Calculated properties

Q: What does DFT-HSE06 give for a neutral Si vacancy in Cd2SnSiAs4 (I-42m) (32-atom cell)?
A: The DOS within ~0.4 eV of E_F is 0.296 states/eV per atom.

Q: What does PET-OMat-S (machine-learned potential) give for neutral antisite calcium on the lead sublattice in CaPb₄S₅ (I4/m) (40-atom cell, from the pure elements)?
A: The formation energy E_f is -3.08 eV.

Q: What does DFT-r2SCAN give for Co₂ZnAl₃(110) (P4/mmm) (4.0 Å film)?
A: The mean distance to the closest neighbouring atom is 2.486 Å, the distance between the top and bottom atomic planes of the slab is 2.662 Å and the closest atom–atom distance is 2.451 Å.

Task: estimate the DFT-r2SCAN result for niobium incorporated on the molybdenum sublattice in Mo₂RhCo (P4/mmm) (1 in 16).
Answer: DOS within ~0.4 eV of E_F 0.667 states/eV per atom

Q: What does r2SCAN+rVV10 give for iron incorporated on the germanium sublattice in A15 Cr₃Ge (1 in 8)?
A: The ΔE_sub is 1.12 eV.

Q: What does DFT-r2SCAN give for a neutral La-on-Sr antisite in SrLa2Ag (P4mm) (32-atom cell)?
A: The average outward breathing displacement of the defect's nearest neighbours is -0.064 Å and the maximum change in position of a host atom is 0.212 Å.

Task: estimate the DFT-HSE06 result for a (001) thin film of ZrMnGe (about 14 Å thick (on the ordered crystal's own axes), with Ta for the outermost Zr) (remark: doubtful).
Answer: vacuum work function 3.89 eV

Task: estimate the r2SCAN+rVV10 result for neutral interstitial carbon in MnPd₆Al (P4/mmm) (32-atom cell).
Answer: DOS within ~0.4 eV of E_F 0.654 states/eV per atom, electron spin polarization in an energy window around E_F 1.11 %, net magnetic moment of the simulation cell (spin only) 17.37 Bohr magnetons and largest local magnetic moment (spin contribution) 4.217 Bohr magnetons

Task: estimate the DFT-HSE06 result for Cd₂Hg₂ZnS₅ (Cm).
Answer: volume 24.5 Å3/atom

Q: What does DFT-r2SCAN give for YCuSTe(100) (P2₁/c) (12.4 Å film)?
A: The E_vac − E_CBM is 3.61 eV.

Task: estimate the DFT-r2SCAN result for the (001) surface of Au2Ga5 (C2/c) (7.4 Å film).
Answer: DOS within ~0.2 eV of E_F 0.359 states/eV per atom

Task: estimate the WC result for TiAl₆ (C2/m).
Answer: DOS within ~0.2 eV of E_F 0.682 states/eV per atom

Q: What does DFT-r2SCAN give for neutral antisite germanium on the gallium sublattice in Rh₅Ga₂Ge (Pbam) (32-atom cell)?
A: The average outward breathing displacement of the defect's nearest neighbours is -0.013 Å and the maximum change in position of a host atom is 0.052 Å.

Q: What does r2SCAN+rVV10 give for the neutral sulfur self-interstitial in ordered Mg₀.₅Hg₀.₅S (R3̄m) (28-atom cell, from the pure elements) (remark: doubtful: it includes the strain energy of another functional's geometry)?
A: The formation energy E_f is 1.09 eV.

Task: estimate the DFT-r2SCAN result for lead incorporated on the cadmium sublattice in chalcopyrite cadmium tin diphosphide (1 in 8).
Answer: unit-cell parameter a 5.996 Å, c 11.63 Å, ⟨d_NN⟩ (dopant site, 4-fold coordination) 2.802 Å and ΔV/V (per-atom volumes) 2.368 %

Task: estimate the DFT-PBEsol result for Y₃Rh₂Ag(110) (P4/mmm) (9.6 Å film).
Answer: surface energy per unit area 1.19 J/m^2